Computed values

## one adsorbed In atom on an Rh(111) substrate
transition-state theory on r2SCAN+rVV10 with PBEsol's prefactor results
remark: this method missed its lab check on barriers; the slab's magnetism may be an artefact; only a scale, as the barrier is under 3 kT
per-path rate constant for hopping in the lowest-barrier direction at 100 °C: 9.9e+10 s⁻¹
per-path rate constant for hopping in the lowest-barrier direction at 250 °C: 2.1e+11 s⁻¹
per-path rate constant for hopping in the lowest-barrier direction at 400 °C: 3.1e+11 s⁻¹

## one adsorbed Mg atom on an Mo(100) substrate
transition-state theory on RPBE with PBEsol's prefactor results
remark: the same calculation in r2SCAN+rVV10 missed its lab check on barriers; the program warned about an electronic state
per-path rate constant for hopping in the lowest-barrier direction at 25 °C: 200000 s⁻¹
per-path rate constant for hopping in the lowest-barrier direction at 100 °C: 6.4e+06 s⁻¹
per-path rate constant for hopping in the lowest-barrier direction at 250 °C: 3.3e+08 s⁻¹
per-path rate constant for hopping in the lowest-barrier direction at 400 °C: 2.9e+09 s⁻¹

## a single Cu adatom on monolayer h-BN under 3% of biaxial tension
transition-state theory on r2SCAN+rVV10 results
remark: this method missed its lab check on barriers
per-path rate constant for hopping in the lowest-barrier direction at 25 °C: 4.4e+09 s⁻¹
per-path rate constant for hopping in the lowest-barrier direction at 100 °C: 1.4e+10 s⁻¹
per-path rate constant for hopping in the lowest-barrier direction at 250 °C: 5.4e+10 s⁻¹

## lone Al adatom on 1.5% biaxially compressed Cu(100)
transition-state theory on r2SCAN+rVV10 results
remark: not checked against measurements
per-path rate constant for hopping in the lowest-barrier direction at 25 °C: 3000 s⁻¹
per-path rate constant for hopping in the lowest-barrier direction at 100 °C: 230000 s⁻¹
per-path rate constant for hopping in the lowest-barrier direction at 250 °C: 3.1e+07 s⁻¹
per-path rate constant for hopping in the lowest-barrier direction at 400 °C: 4.8e+08 s⁻¹

## one adsorbed Re atom on an Al(111) substrate
transition-state theory on r2SCAN+rVV10 results
remark: this method missed its lab check on barriers; the adatom is metastable, as it's lower once it enters or rearranges the surface; functionals disagree on its spin; the prefactor is assumed, and may be tenfold off
per-path rate constant for hopping in the lowest-barrier direction at 25 °C: 1.1e+08 s⁻¹
per-path rate constant for hopping in the lowest-barrier direction at 100 °C: 1.3e+09 s⁻¹
per-path rate constant for hopping in the lowest-barrier direction at 250 °C: 2.2e+10 s⁻¹
per-path rate constant for hopping in the lowest-barrier direction at 400 °C: 1.1e+11 s⁻¹